zinc blende ZnO with Li on 8.33% of the cation sites and Al on 8.33% of the cation sites, stress-free, one quasi-random Zn40Li4Al4O48 cell; DFT-PBEsol (remark: not checked against measurements); relative energy with respect to the wurtzite phase: -4.2 meV per formula unit
aluminum-doped rocksalt Zn0.67Mg0.33O, dopant site fraction 8.33%, compensating cation-vacancy site fraction 4.17%, 0 GPa, Zn26Mg16Al4O48 quasirandom supercell, single configuration; HSE06 on r2SCAN+rVV10 geometries (remark: the same calculation in r2SCAN+rVV10 missed its lab check); relative energy with respect to the wurtzite phase: 50.1 meV per formula unit